Computed values

* gaseous HfCl(OH)2, name: chlorodihydroxohafnium: ωB97X-D3(BJ) distance between the hafnium and chlorine atoms 2.368 Å, center–ligand internuclear distance R(Hf–O) 1.916 Å, Cl-Hf-O bond angle 120 °, angle subtended at Hf by two O atoms 120 °